compound	space group	case	theory	remark	result	lab value
B2PAs	P-4m2, tetragonal	neutral H_i center, 32-atom cell	HSEsol	doubtful: the moment doesn't fit the electron count, so bands are partly filled on this k-mesh	calculated largest eigenvalue gap in the neighborhood of the Fermi level 0.482 eV; calculated E_gap (HOMO-LUMO) 0.000 eV; M_tot per cell 0.500 μB; highest spin moment of any atom 0.141 μB	-
HfSSe	C2/m	sheet, 1 layer	LDA	doubtful: it includes the strain energy of another functional's geometry	formation energy -1.46 eV/atom	-
Zr2Ir	I4/mcm, tetragonal	(101) surface, 8.5 Å film	PBEsol	-	N(E) within ~0.2 eV of EF 1.099 states/eV per atom	-
Cu3Al	Pmmn	(001) surface, 9.0 Å film	EAM (force field)	-	surface energy γ 1.35 J/m²	-
wurtzite BP	P6_3mc, hexagonal	(10-10) surface, 11.1 Å film	r2SCAN	-	calculated bandgap energy 0.76 eV	bulk BP (phase not stated): band gap = 2.1 eV (indirect, approximate)
Sc2BiO4Br	-	thin (101)-oriented layer, about 7 Å thick (on the ordered crystal's own axes)	r2SCAN	-	CBM depth below vacuum 2.33 eV	-
CdZnCl4	C2/m, monoclinic	nanosheet, 2 layers	PBE+D3(BJ)	-	VBM depth below vacuum 7.82 eV	-
wurtzite-derived ZnSiN2	-	(100) surface, 7.9 Å film	PBEsol	-	VBM depth below vacuum 5.65 eV	-
HfVO4	-	thin (010)-oriented layer, about 13 Å thick ({110} on the underlying tetragonal axes), with S for the outermost O	PBEsol	-	total magnetic moment per atom 0.17 Bohr magnetons per atom	-
MgZnSi2N4	P2_1, monoclinic	O_N center (site 2 of 4), 1 in 16	PW91	doubtful: it includes the strain energy of another functional's geometry	energy of substitution 0.39 eV	-
Sb2SeS2	-	nanosheet	PBE	doubtful	CBM depth below vacuum 4.22 eV	-
MgTa2O6	P42/mnm	(001) surface, 13.8 Å film	PBEsol	-	surface energy γ 2.27 J/m²	-
InAl2P2As	P3m1	(11-20) surface, 6.0 Å film	HSE06@PBE	-	calculated bandgap energy 1.11 eV	-
Ca3Ag3As2P	P-6, hexagonal	-	r2SCAN	-	formation energy -0.90 eV/atom	-
Al2TaNbO8	Cm, monoclinic	-	PBE	-	calculated density 5.139 g/cm³; average nearest-neighbour interatomic distance 1.848 Å; cell length a 16.18 Å; b lattice parameter 3.615 Å; length of lattice vector c 5.037 Å; β angle of the conventional unit cell 90.04 degrees	-
rock-salt ZrC	Fm-3m	-	PBEsol	-	N(E) within ~0.2 eV of EF 0.157 states/eV per atom; average band velocity magnitude at EF 5.570 10⁵ m/s	-
chalcopyrite-type LiPN2	-	neutral N_P center, 32-atom cell	PBE+D3	-	calculated largest eigenvalue gap in the neighborhood of the Fermi level 3.773 eV; calculated E_gap (HOMO-LUMO) 3.773 eV	-
Ag2In	R-3m, rhombohedral	-	PW91	-	N(E) within ~0.2 eV of EF 0.331 states/eV per atom; average band velocity magnitude at EF 11.03 10⁵ m/s	-
In3PAsSb	Imm2, orthorhombic	(100) surface, 8.9 Å film	PBE	-	CBM depth below vacuum 4.12 eV	-
InBr	Cmcm	sheet, 1 layer	HSE06@PBE	-	VBM depth below vacuum 5.50 eV	-
HfPt2SeTe5	P3m1	Bi substituting for Te (site 4 of 5), 1 in 20	PBE+D3(BJ)	-	energy of substitution 0.12 eV	-
LuSi2NbO8	I-4m2, tetragonal	-	PBEsol	-	volume per atom 10.7 A^3/atom	-
TiNbSi4	F222	(110) surface, 4.1 Å film	PET-OMat-S (machine-learned potential)	-	surface energy γ 1.72 J/m²	-
CdSbS2Cl	Pnma, orthorhombic	Se_Cl center, 25% Se	PBE	-	M_tot per cell 1.002 μB; highest spin moment of any atom 0.465 μB	-